ordered Hf0.75Ti0.25O2 in P-43m by LDA => computed width of the largest electronic gap close to EF 3.467 eV, computed energy gap between occupied and unoccupied states 3.467 eV
tungsten digermanide in I4/mmm, Ge-site Mg (MgGe), site fraction 1/18 by HSE06 => density of states within about 0.4 eV of the Fermi energy 0.235 states/eV per atom